the gas-phase ion-pair formation e⁻ + GaBr2 → GaBr⁺ + Br⁻ + e⁻ was studied in PBE0-D3(BJ)//ωB97X-D3(BJ) (remark: not checked against measurements), where its thermochemical threshold energy at 0 K equals 7.92 eV.

A surface Al atom (bonded to 6 Ru and 4 Al, and to Cl of the adsorbate; 0.1 Å below the adsorbate-free surface's top heavy atom; one of 2 alike) beside reacted InCl3 (split into ClIn (on Ru) and 2 × Cl (on Al and Ru)) on bare RuAl(110) (coverage 1.00 per nm²) was studied in r²SCAN ΔSCF on r²SCAN+rVV10 geometries (remark: its lab check passed, but had no case like this; other products may be lower), where its core-level Al 2p3/2 binding-energy shift (relative to the substrate's own line) equals 0.66 eV, its initial-state part of the Al 2p3/2 shift (relative to the substrate's own line) equals 0.79 eV and its final-state (screening) part of the Al 2p3/2 shift (relative to the substrate's own line) equals -0.13 eV.

a regular Zn–O bond near the a-SiO2/a-InGaZnO4 interface (model 2) (0.1 Å into the amorphous SiO2 from interface 1, total charge 0, reaction: Zn-O + HF → Zn-F + H-O) was studied in HISS (remark: one path at one site in one model; an end point may not be fully relaxed; may include a change elsewhere in the stack; not checked against measurements), where its energy of the initial state relative to the neutral site alone and HF in the gas equals 0.12 eV, its energy of the transition state relative to the neutral site alone and HF in the gas equals 0.73 eV and its energy of the final state relative to the neutral site alone and HF in the gas equals -0.34 eV.

the first transition state in the aqueous cleavage of the Si-O bond of Si(CH2Cl)(OH)2-OSiH3 (a cluster model of a low-k film or a silane's monolayer) by acid hydrolysis with H3O⁺ (3 further explicit waters, etchant at 1 mol/L, associative path; at this point: Si-O forms and H transfer) was studied in ωB97M-V/SMD//B3LYP-D4, where its Si-O Wiberg bond order (bond to the leaving group) equals 0.47, its intrinsic atomic orbital charge on the central Si equals 1.78 e, its intrinsic atomic orbital charge on the leaving O equals -0.90 e and its Si-O Wiberg bond order (forming bond) equals 0.35.

Within RPBE//r²SCAN+rVV10, the reaction OH* + CF3COOH → O2CCF3* + H2O (surface group's replacement) on hydroxylated anatase TiO2(001), with 4.7 terminal OH per nm² (1.28 nm² cell) (remark: not checked against measurements; a higher saddle may lie on the way; the saddle covers only a later part of the step) is found to have an activation barrier (from the adsorbed state) of 0.57 eV, a transition-state energy (relative to the separated reactants) of 0.36 eV, a reverse barrier (from the adsorbed products) of -0.11 eV and an overall barrier (largest rise from any state to a later one, desorption included) of 0.74 eV.

nitrogen incorporated in place of oxygen in a low-density amorphous InGaZnO4 network (mass density 4.75 g/cm³) (O site coordinated by one Ga (1.88 Å), one Zn (2.01 Å) and two In (2.26, 2.45 Å) in the pristine host, Fermi level at CBM, relative to ½N2 and ½O2) was studied in hybrid DFT (HSE06) (remark: a learned potential made the glass; not checked against measurements, and a related check on crystals missed; a single hole may be bound too weakly; one site in one model), where its formation energy (charge 0) equals 4.42 eV.

F-43m InAs with [S_As] = 1.1×10²¹ cm⁻³ (6.25% of As sites) (neutral dopant repeated periodically, cell clamped at the dopant-free r2SCAN+rVV10 lattice, SO coupling ignored) was studied in TASK on r²SCAN geometries (remark: the same calculation in HSE06 missed its lab check; the sampled k-points may miss some valleys), where its rise of the absorption edge (undoped host with as many electrons in jellium) equals 1.499 eV, its optical effective mass (undoped host with as many electrons in jellium) equals 0.272 m_e and its unscreened plasma energy (undoped host with as many electrons in jellium) equals 2.38 eV.

Within rev-vdW-DF2, CO* dissociation to C* and O* on the Rh(211) surface in the presence of preadsorbed oxygen (7.5 atoms/nm²) (A = 1.07 nm²) (remark: not checked against measurements; the layer rearranges into a higher form than its reference, and a lower one may exist) is found to have a reaction energy (each species adsorbed separately) of 1.40 eV.

the reaction HC3N(g) + e⁻ → C2H(g) + CN⁺(g) + 2e⁻ (parent molecule: cyanoacetylene) was studied in CCSD(T)//ωB97X-D3(BJ), where its thermochemical threshold energy at 0 K equals 20.48 eV.

Within HISS, interstitial Ru in m-HfO2 (spin-polarized, total moment 0 μB at charge state 0 and 1 μB at charge state -1, not the lowest-energy structure but a metastable one at charge state 0) (remark: a lower electronic state was found; one charge is never the lowest (negative U); the host also self-traps holes; such barriers missed their lab check, and real ones can be far lower) is found to have a Marcus capture barrier (hole capture at charge -1) of 1.96 eV.

Within B3LYP-D4/C-PCM, intermediate 1 for Si-N scission in Si(NH2)2F-NH2 (Si3N4 cluster model) by aqueous OH⁻ (3 further explicit waters, etchant at 1 mol/L, associative path; at this point: adduct) is found to have a Si-N distance (bond to the leaving group) of 1.781 Å, a Si-O distance (new bond) of 1.793 Å and an angle between the new bond and the bond to the leaving group of 92 degrees.

Within rev-vdW-DF2, Ru(chd)(CO)3 adsorbed on Ru(0001) precovered with 5.0 O per nm² (1.59 nm² cell, chd: 1,3-cyclohexadiene) is found to have a net Bader charge on the adsorbate of -1.14 e, a work function change on adsorption of -0.85 eV and a highest harmonic wavenumber of the adsorbate of 3101 cm-1.